First-principles data

regular Si atom (as a self-trapping site) near the interface of La-doped HfO2/SiO2 on Si(001), 1.6 Å into the amorphous SiO2 from interface 2, the first interface of SiO2 with HfO2, at a site bonded to 4 O, Fermi level at the VBM of Si by HSE06 (remark: one site in one model; not checked against measurements) → ΔEf for charge 0 relative to the neutral site as built 0.00 eV